Calculated properties

When aniline adsorbed on bare Cu(110) (coverage 0.93 per nm², intact) is calculated with rev-vdW-DF2, the d$_{min}$(N_ads-Cu_surf) is 2.16 angstrom.